PBEsol on HSE06 geometries run on wurtzite GaN, (Mg(Ga)–Mg(Ga)) defect complex, charge -1, spin 1/2, about Cs symmetry, nucleus: Ga with 4 N at 1.93 to 1.95 Å, 1.93 Å from the atom with the most spin, mean of 2 alike (remark: the isotropic part lacks core polarization) finished: ⁶⁹Ga isotropic hyperfine coupling = -60.0 MHz, axial hyperfine coupling constant b of ⁶⁹Ga (with A∥ = a + 2b) = -2.22 MHz